Computed values

Formula	System	Functional	Remark	Result
unsupported (011) nanosheet comprising 8 cationic layers of orthorhombic Pca21-ZrO<sub>2</sub>	38 Å² surface cell, each face with 1 O replaced at 2 F per O, polar along [001], faces identified by polarization as cut	PBEsol on r²SCAN+rVV10 geometries	not checked against measurements; the film left that phase as it relaxed, and what it became depends on the search	area-normalized excess energy ΔE/2A (average of both faces, relative to the crystal and free HF and H<sub>2</sub>O at 0 K) 0.371 J/m²; energy above the monoclinic bulk (space group P21/c), with HF and H<sub>2</sub>O referenced to the free molecules at 0 K 161.9 meV per cation; vacuum level difference between the polar faces (positive minus negative) -0.09 eV
a free-standing (111) film of 3 cation layers cut from polar orthorhombic (Pca21) HfO2	polar axis c, with 4 × (O replaced by 2 F) on each face per 45 Å² cell, faces named by its polarization as cut	PBEsol on r²SCAN+rVV10 geometries	not checked against measurements; the film left that phase as it relaxed, and what it became depends on the search	area-normalized excess energy ΔE/2A (average of both faces, relative to the crystal and free HF and H<sub>2</sub>O at 0 K) -0.856 J/m²; energy above the monoclinic bulk (space group P21/c), with HF and H<sub>2</sub>O referenced to the free molecules at 0 K -340.0 meV per cation; ΔE per O → 2 F exchange vs. the bare slab (HF in, H<sub>2</sub>O out, negative if favorable) -1.543 eV; vacuum level difference between the polar faces (positive minus negative) 0.39 eV
unsupported (001) nanosheet comprising 6 cationic layers of orthorhombic Pca21-Hf<sub>0.5</sub>Zr<sub>0.5</sub>O<sub>2</sub>	polar axis c, Hf and Zr in alternate planes, with 1 × (O replaced by NH) on each face per 26 Å² cell, faces named by its polarization as cut	HSE06 on r²SCAN+rVV10 geometries	not checked against measurements; the film left that phase as it relaxed, and what it became depends on the search	area-normalized excess energy ΔE/2A (average of both faces, relative to the crystal and free NH<sub>3</sub> and H<sub>2</sub>O at 0 K) 1.974 J/m²; energy above the monoclinic bulk (space group P21/c), with NH<sub>3</sub> and H<sub>2</sub>O referenced to the free molecules at 0 K 610.1 meV per cation